MgHgO2 (R-3m) | HSE06 | lowest zone-centre optic mode frequency (negative when imaginary) 137.3 cm-1
BaPt4Cd (F-43m), on the lattice of BaPt4In | PET-OMat-S (machine-learned potential) | lowest zone-centre optic mode frequency (negative when imaginary) 55.32 cm-1
Au1 In2 (No. 225), ε = +1.5% along [110], all other strain components zero | r2SCAN | lowest zone-centre optic mode frequency (negative when imaginary) 109.3 cm-1
GeSi5C2 (Amm2), on the lattice of SnSi5C2 | PBEsol | lowest zone-centre optic mode frequency (negative when imaginary) 81.30 cm-1